Crystal, Symmetry, Theory, Result
famatinite-type Cu₃AsSe₄, -, r2SCAN+D4, DOS near EF (about ±0.2 eV) 0.242 states/eV per atom
PdTe3Se2, P2/m, HSE06 hybrid DFT, volume per atom 27.0 Å^3/atom